Within G₀W₀@r²SCAN, Cs₆ZnSb₂Te (R3̄m, no. 166) is found to have a calculated band gap by G0W0 of 2.14 eV.
Within DFT (r2SCAN), Ti₄GaC₃Te (R3m, no. 160) is found to have a shear modulus of 94 GPa and a Young's modulus of 234 GPa.
Within r²SCAN+rVV10, the hafnium niobium selenide HfNb₃Se₂ (C2/m, no. 12) is found to have a volume of 19.2 Å³/atom.
Within r²SCAN+U, Ni2Pd5O12 (P2/m) is found to have a density of 6.22 g/cm³ and an energy above competing phases of 56 meV/atom.
Within DFT (r2SCAN), a (190)-oriented surface of yttrium cadmium gallium germanide Y₂CdGa₃Ge (Cmcm, no. 63) is found to have a work function of 4.01 eV.
The (001) surface of Zr2Zn3 (I4/mmm) was studied in DFT (r2SCAN), where its surface energy equals 1.30 J/m2.
Within r²SCAN+rVV10, Pt₉As₆Te₂(110) surface (Fm3̄m, no. 225) is found to have a work function of 4.87 eV.
TiSi₇As₈S₈ (P1, no. 1) was studied in rev-vdW-DF2, where its density equals 3.29 g/cm³ and its energy above competing phases equals 119 meV/atom.
Within hybrid DFT (HSE06), HgZn3S4 (P63mc) is found to have a calculated band gap of 2.45 eV.
ordered Ga₁.₅Al₀.₅O₃ (P2₁/m, no. 11) was studied in DFT (r2SCAN), where its bulk modulus equals 188 GPa.
Within r²SCAN+rVV10, the mercury beryllium telluride HgBeTe₂ (I4̄2d, no. 122) is found to have a formation energy of -0.27 eV/atom.
Within r²SCAN+rVV10, the silver hafnium sulfide AgHf₃S₆ (P3̄1m, no. 162) is found to have a net magnetic moment of 0.00 μB/atom.
ordered Mg₀.₅Cd₀.₅S (R3̄m, no. 166) was studied in hybrid DFT (HSE06), where its calculated band gap equals 2.42 eV.
NaLi₂Al₃Sb₂Te₂Br₂ (P3m1, no. 156) was studied in r²SCAN+rVV10, where its formation energy equals -0.83 eV/atom.
V4HgC2 (P-3m1) was studied in DFT (r2SCAN) (remark: the magnetic order is undecided), where its net magnetic moment equals 0.06 μB/atom.
Within DFT (r2SCAN), LiAgZnSiO₄ (Pc, no. 7) is found to have a density of 4.91 g/cm³, an energy above competing phases of 15 meV/atom and a cohesive energy of 4.76 eV/atom.
Ga₂₃Sn₂As₁₁P₁₂ (P3m1, no. 156) was studied in hybrid DFT (HSE06), where its formation energy equals -0.41 eV/atom.
LaLuSi₂Se₆ (R3, no. 146) was studied in DFT (r2SCAN), where its net magnetic moment equals 0.00 μB/atom.
Sn2W8Se11S12 (P-3) was studied in r²SCAN+rVV10, where its formation energy equals -0.66 eV/atom.
A (112)-oriented surface of Sc-Rh-Au compound Sc₃Rh₂Au₂ (I4/mmm, no. 139) was studied in DFT (r2SCAN), where its surface energy equals 1.43 J/m2.
ordered W₀.₅Mo₀.₅Te₂ (Pmmn, no. 59) was studied in r²SCAN+rVV10, where its density equals 8.51 g/cm³, its energy above competing phases equals 14 meV/atom and its cohesive energy equals 4.27 eV/atom.
LiSr₄(PO₄)₃ (I4̄2d, no. 122) was studied in DFT (r2SCAN), where its volume equals 13.9 Å³/atom.
Within DFT (r2SCAN), the yttrium zirconium nitride YZr₃N₄ (R3̄m, no. 166) is found to have a density of 6.90 g/cm³, an energy above competing phases of 13 meV/atom, a cohesive energy of 6.99 eV/atom and a states at Fermi level of 0.29 per eV per atom.
Within DFT (r2SCAN), the nickel iridium silicide NiIrSi₄ (Aea2, no. 41) is found to have a net magnetic moment of 0.00 μB/atom.
Cs₂Cd₂Te₂S (C2/m, no. 12) was studied in r²SCAN+rVV10, where its net magnetic moment equals 0.00 μB/atom.
A neutral C vacancy in Nb4CuC2 (P63/mmc) was studied in DFT (r2SCAN), where its change of the net moment by a vacancy equals 0.00 μB.
Fe₃Al₂O₂N (I4̄m2, no. 119) was studied in DFT (r2SCAN) (remark: the magnetic order is undecided), where its net magnetic moment equals 1.11 μB/atom.
TiSn₄Ge₃O₁₂ (P1̄, no. 2) was studied in DFT (r2SCAN), where its bulk modulus equals 35 GPa.
Within DFT (r2SCAN), Ba₂SnB₆O₆S₆(011̄5) surface (R3̄, no. 148) is found to have a semilocal ionisation energy of 5.19 eV and a semilocal electron affinity of 2.36 eV.
Within r²SCAN+U ΔSCF, scaled to measurement, Ba₂Ca₂MgSi₂N₆ (C2/c, no. 15) is found to have an estimated energy of Ce³⁺'s lowest 4f-5d absorption of 1.79 eV.
silver(I) sulfide (Fd3̄m, no. 227) was studied in DFT (r2SCAN), where its density equals 6.80 g/cm³, its energy above competing phases equals 130 meV/atom, its cohesive energy equals 2.89 eV/atom and its states at Fermi level equals 0.03 per eV per atom. In experiments on Ag2S (P21/c), the cohesive energy is 3.03 eV per atom (heats of formation). In experiments on Ag2S (acanthite/argentite), the density is 7.248 g/cm³.
trimagnesium dinitride (Ia3̄, no. 206) was studied in r²SCAN, without spin-orbit coupling, over all directions, where its mean electron effective mass equals 0.22 m_e.